LaNiP2 in I-4m2 | r2SCAN | 450 nm reflectance 41 % | 550 nm reflectance 36 % | 633 nm reflectance 38 % | 650 nm reflectance 37 %
MgZn2Cr3O8 in R-3m, rhombohedral | r2SCAN+U | 450 nm reflectance 15 % | 550 nm reflectance 13 % | 633 nm reflectance 12 % | 650 nm reflectance 12 %
Ni2CuSn in Pmmn | r2SCAN | 450 nm reflectance 43 % | 550 nm reflectance 49 % | 633 nm reflectance 52 % | 650 nm reflectance 53 %
La4Ag in I4/mmm, tetragonal | r2SCAN | 450 nm reflectance 65 % | 550 nm reflectance 60 % | 633 nm reflectance 60 % | 650 nm reflectance 61 %
Mg6Au5Ge in Cmmm, orthorhombic | r2SCAN | 450 nm reflectance 86 % | 550 nm reflectance 86 % | 633 nm reflectance 86 % | 650 nm reflectance 87 %
Hf2Ni2Sn in P4/mbm, tetragonal | r2SCAN | 450 nm reflectance 51 % | 550 nm reflectance 53 % | 633 nm reflectance 55 % | 650 nm reflectance 55 %
Y2IrAuC in P4/mmm | r2SCAN | 450 nm reflectance 43 % | 550 nm reflectance 47 % | 633 nm reflectance 50 % | 650 nm reflectance 50 %
Y2Ir3Si in P63/mmc, hexagonal | r2SCAN | 450 nm reflectance 53 % | 550 nm reflectance 48 % | 633 nm reflectance 49 % | 650 nm reflectance 50 %
Hf2TaAlB8 in P6/mmm, hexagonal | r2SCAN | 450 nm reflectance 52 % | 550 nm reflectance 53 % | 633 nm reflectance 53 % | 650 nm reflectance 53 %
ScHfAl6 in P4/mmm, tetragonal | r2SCAN | 450 nm reflectance 56 % | 550 nm reflectance 56 % | 633 nm reflectance 49 % | 650 nm reflectance 48 %
La2Rh4AuGe3 in P-4m2 | r2SCAN | 450 nm reflectance 49 % | 550 nm reflectance 51 % | 633 nm reflectance 52 % | 650 nm reflectance 52 %
BaZnSn in P-6m2 | r2SCAN | 450 nm reflectance 43 % | 550 nm reflectance 32 % | 633 nm reflectance 44 % | 650 nm reflectance 48 %
Y3Ni2Si4 in C2/m, monoclinic | r2SCAN | 450 nm reflectance 44 % | 550 nm reflectance 45 % | 633 nm reflectance 48 % | 650 nm reflectance 48 %
TbB2C2 in P4/mbm, tetragonal | r2SCAN | 450 nm reflectance 20 % | 550 nm reflectance 21 % | 633 nm reflectance 44 % | 650 nm reflectance 46 %
SrSb2 in Pnma, orthorhombic | r2SCAN+rVV10 | 450 nm reflectance 53 % | 550 nm reflectance 45 % | 633 nm reflectance 45 % | 650 nm reflectance 45 %
SrAuSn3 in Cmmm, orthorhombic | r2SCAN | 450 nm reflectance 53 % | 550 nm reflectance 59 % | 633 nm reflectance 60 % | 650 nm reflectance 60 %
BaCaGa2 in Pnma | r2SCAN | 450 nm reflectance 45 % | 550 nm reflectance 57 % | 633 nm reflectance 53 % | 650 nm reflectance 52 %
PrMg2Cu9 in P63/mmc | r2SCAN | 450 nm reflectance 59 % | 550 nm reflectance 63 % | 633 nm reflectance 76 % | 650 nm reflectance 77 %
HfTaB4 in Immm, orthorhombic | r2SCAN | 450 nm reflectance 44 % | 550 nm reflectance 55 % | 633 nm reflectance 61 % | 650 nm reflectance 62 %
Ti4AsN2 in Cmcm, orthorhombic | r2SCAN | 450 nm reflectance 50 % | 550 nm reflectance 57 % | 633 nm reflectance 59 % | 650 nm reflectance 59 %
NbCuIn2 in P4/mmm, tetragonal | r2SCAN | 450 nm reflectance 46 % | 550 nm reflectance 45 % | 633 nm reflectance 45 % | 650 nm reflectance 46 %
Mg3Pt2Ga3 in Cmcm, orthorhombic | r2SCAN | 450 nm reflectance 55 % | 550 nm reflectance 71 % | 633 nm reflectance 73 % | 650 nm reflectance 74 %
Y4NiPd in C2/c, monoclinic | r2SCAN | 450 nm reflectance 45 % | 550 nm reflectance 47 % | 633 nm reflectance 51 % | 650 nm reflectance 52 %
Pd2Pt3Ge2 in C2/m | r2SCAN | 450 nm reflectance 46 % | 550 nm reflectance 50 % | 633 nm reflectance 53 % | 650 nm reflectance 54 %